Calculated properties

orthorhombic NiGe (Pnma), no spin
functional: r²SCAN+rVV10
density: 8.29 g cm⁻³
cohesive energy: 4.77 eV atom⁻¹
DOS at EF: 0.279 per eV per atom